Calculated properties

PtAg₂Cu₄ (112̄0) surface (No. 160), 6.8 Å thick | DFT-HSE06 | theoretical band gap 0.00 eV